Computed values

an O vacancy near the interface of amorphous HfO2 on monolayer WS2, 3.0 Å into the amorphous HfO2 from interface 2, at a site bonded to 4 Hf by HISS (remark: one site in one model; one charge is only metastable; a nearby site is lower; a lower state of another sort isn't counted; a lower structure may be missing; the same calculation in HSE06 missed its lab check) -> transition level above valence band of monolayer WS2 (+2/+1) 2.37 eV